Simulation summary

We ran r2SCAN meta-GGA on cubic Sr₂AlZrO₆ [Fm-3m] and found that its formation energy is -3.2 eV per atom.